DFT results

According to MEAM (force field), V5Pd (Cmmm) (at 1.5 GPa) (remark: doubtful: it relaxed to a cell whose proportions differ from the given one's by over 8%) has a V/N of 14 Å^3/atom.
At the vdW-DF level, NiSe6IBr (P1) (remark: doubtful) shows a harmonic average of the effective mass of holes over crystal directions of 1.758 m_e.
According to r²SCAN+SOC, cubic TiPd7 (Fm-3m) has a formation energy per atom of -0.3 eV/atom.
At the MS-B86bl level, tetragonal Ba3Ti2Se6 (I4/mmm) (on the lattice of Ba3Ti2S6) (remark: doubtful: the cells may be in different spin or electronic states, so their differences needn't come from the stated change) shows a density of states within about 0.4 eV of the Fermi energy of 0.556 states/eV per atom.